Calculated properties

Formula  System  Theory  Remark  Result
InGaZnO₄ (amorphous)  96 O atoms, quenched structure 8, no defects  r²SCAN  not checked against measurements; a learned potential made the glass  mean initial-state O 1s binding-energy shift (of the 10 bonded to 1 In, 1 Ga and 1 Zn, relative to the mean of all) -0.12 eV; mean initial-state O 1s binding-energy shift (of the 7 bonded to 1 In, 1 Ga and 2 Zn, relative to the mean of all) 0.17 eV; mean initial-state O 1s binding-energy shift (of the 4 bonded to 1 In and 3 Zn, relative to the mean of all) -0.11 eV
a-InGaZnO (In:Ga:Zn = 1:1:4)  13 O atoms (those within 4 Å of the defect) at an O vacancy holding one H (charge +1; as H on metal; the missing O was bonded to 1 In, 1 Ga and 2 Zn; nearest metals Ga at 1.9 Å, Zn at 2.0 Å, In at 2.5 Å, Zn at 2.6 Å and Zn at 3.3 Å)  r²SCAN  not checked against measurements; a learned potential made the glass; without the cell's charged background, about 0.2 eV higher per unit of positive charge  mean initial-state O 1s binding-energy shift (relative to the same atoms without the defect) 0.17 eV
a-InGaZnO (In:Ga:Zn = 5:1:3)  14 non-hydroxyl O atoms (those within 4 Å of the defect) at interstitial H (charge +1; as a hydroxyl; nearest metals Zn at 2.3 Å, In at 2.6 Å, In at 2.7 Å, In at 2.8 Å and In at 2.9 Å)  r²SCAN  not checked against measurements; a learned potential made the glass; without the cell's charged background, about 0.2 eV higher per unit of positive charge  mean initial-state O 1s binding-energy shift (relative to the same atoms without the defect) 0.05 eV
a-InGaZnO (In:Ga:Zn = 1:2:1)  11 O atoms (those within 4 Å of the defect) at an O vacancy (charge +2; the missing O was bonded to 1 In and 2 Ga; nearest metals Ga at 2.1 Å, In at 2.4 Å, Ga at 2.5 Å, Ga at 3.2 Å and Ga at 3.4 Å)  r²SCAN  not checked against measurements; a learned potential made the glass; without the cell's charged background, about 0.2 eV higher per unit of positive charge  mean initial-state O 1s binding-energy shift (relative to the same atoms without the defect) 0.32 eV
a-InGaZnO (In:Ga:Zn = 4:2:3)  96 O atoms, quenched structure 3, no defects  r²SCAN  not checked against measurements; a learned potential made the glass  mean initial-state O 1s binding-energy shift (of the 3 bonded to 1 Ga and 2 Zn, relative to the mean of all) -0.31 eV; mean initial-state O 1s binding-energy shift (of the 4 bonded to 2 In and 1 Ga, relative to the mean of all) 0.04 eV; mean initial-state O 1s binding-energy shift (of the 10 bonded to 2 In, 1 Ga and 1 Zn, relative to the mean of all) 0.15 eV; mean initial-state O 1s binding-energy shift (of the 8 bonded to 2 In and 1 Zn, relative to the mean of all) -0.21 eV; mean initial-state O 1s binding-energy shift (of the 9 bonded to 2 In and 2 Zn, relative to the mean of all) -0.11 eV; mean initial-state O 1s binding-energy shift (of the 7 bonded to 3 In, relative to the mean of all) -0.36 eV
a-InGaZnO (In:Ga:Zn = 1:1:2)  11 O atoms (those within 4 Å of the defect) at an O vacancy (charge +2; the missing O was bonded to 2 Ga and 1 Zn; nearest metals Ga at 2.1 Å, Zn at 2.4 Å, Zn at 3.1 Å, Ga at 3.2 Å and Zn at 3.5 Å)  r²SCAN  not checked against measurements; a learned potential made the glass; without the cell's charged background, about 0.2 eV higher per unit of positive charge  mean initial-state O 1s binding-energy shift (relative to the same atoms without the defect) 0.15 eV
a-InGaZnO (In:Ga:Zn = 10:1:1)  12 O atoms (those within 4 Å of the defect) at an O vacancy holding one H (charge +1; as H on metal; the missing O was bonded to 3 In; nearest metals In at 2.1 Å, In at 2.3 Å, In at 2.4 Å, In at 2.9 Å and Zn at 3.2 Å)  r²SCAN  not checked against measurements; a learned potential made the glass; without the cell's charged background, about 0.2 eV higher per unit of positive charge  mean initial-state O 1s binding-energy shift (relative to the same atoms without the defect) 0.12 eV
amorphous In-Ga-Zn oxide (In:Ga:Zn = 3:2:1)  11 non-hydroxyl O atoms (those within 4 Å of the defect) at interstitial H (charge -1; as a hydroxyl; nearest metals Zn at 2.3 Å, Ga at 2.5 Å, In at 2.7 Å, In at 2.7 Å and In at 2.7 Å)  r²SCAN  not checked against measurements; a learned potential made the glass; it may ionize in a larger cell; metals trap two of the electrons, and in HSE06 such forms are almost never as stable as charge +1; includes a lasting rearrangement of the glass; without the cell's charged background, about 0.2 eV higher per unit of positive charge  mean initial-state O 1s binding-energy shift (relative to the same atoms without the defect) -0.15 eV
a-InGaZnO (In:Ga:Zn = 2:3:1)  12 O atoms (those within 4 Å of the defect) at an O vacancy (charge 0; the missing O was bonded to 2 In and 1 Ga; nearest metals In at 2.2 Å, In at 2.3 Å, Ga at 2.9 Å, In at 3.0 Å and Zn at 3.4 Å)  r²SCAN  not checked against measurements; a learned potential made the glass; it may ionize in a larger cell  mean initial-state O 1s binding-energy shift (relative to the same atoms without the defect) 0.05 eV
a-InGaZnO (In:Ga:Zn = 2:1:1)  15 O atoms (those within 4 Å of the defect) at an O vacancy holding one H (charge +1; as H on metal; the missing O was bonded to 1 In, 1 Ga and 2 Zn; nearest metals In at 1.9 Å, Zn at 2.0 Å, Zn at 2.1 Å, Ga at 2.2 Å and Ga at 3.6 Å)  r²SCAN  not checked against measurements; a learned potential made the glass; without the cell's charged background, about 0.2 eV higher per unit of positive charge  mean initial-state O 1s binding-energy shift (relative to the same atoms without the defect) 0.04 eV